1. gaseous Ag(MeCp), name: (methylcyclopentadienyl)silver: G0W0@ωB97X-D3(BJ)//ωB97X-D3(BJ) (remark: not checked against measurements) binding energy of occupied level 19 counted down from the HOMO, degenerate levels counted once 25.6 eV
2. gaseous Ru(EtCp)(dmpd), name: (2,4-dimethylpentadienyl)(ethylcyclopentadienyl)ruthenium (DER): G0W0@ωB97X-D3(BJ)//ωB97X-D3(BJ) (remark: not checked against measurements) binding energy of occupied level 19 counted down from the HOMO, degenerate levels counted once 15.3 eV, binding energy of occupied level 20 counted down from the HOMO, degenerate levels counted once 15.8 eV, binding energy of occupied level 21 counted down from the HOMO, degenerate levels counted once 16.8 eV, binding energy of occupied level 22 counted down from the HOMO, degenerate levels counted once 17.5 eV, binding energy of occupied level 23 counted down from the HOMO, degenerate levels counted once 17.9 eV, binding energy of occupied level 24 counted down from the HOMO, degenerate levels counted once 18.4 eV
3. gaseous MoCp(CO)2, name: dicarbonyl(cyclopentadienyl)molybdenum: G0W0@ωB97X-D3(BJ)//ωB97X-D3(BJ) (remark: not checked against measurements) binding energy of occupied level 19 counted down from the HOMO, degenerate levels counted once 27.3 eV, binding energy of occupied level 20 counted down from the HOMO, degenerate levels counted once 33.3 eV
4. gaseous Rh(iPr-amd)(CO), name: carbonyl(N,N'-diisopropylacetamidinato)rhodium: G0W0@ωB97X-D3(BJ)//ωB97X-D3(BJ) (remark: not checked against measurements) binding energy of occupied level 19 counted down from the HOMO, degenerate levels counted once 15.4 eV, binding energy of occupied level 20 counted down from the HOMO, degenerate levels counted once 16.2 eV, binding energy of occupied level 21 counted down from the HOMO, degenerate levels counted once 16.8 eV, binding energy of occupied level 22 counted down from the HOMO, degenerate levels counted once 17.5 eV, binding energy of occupied level 23 counted down from the HOMO, degenerate levels counted once 18.2 eV, binding energy of occupied level 24 counted down from the HOMO, degenerate levels counted once 18.8 eV